DFT results

formula, symmetry, functional, remark, highest phonon wavenumber at q = 0 (without LO–TO splitting) [cm⁻¹]
Au2 Hf1 Se3, C2/m, PET-OMat-S (machine-learned potential), without LO-TO splitting, 214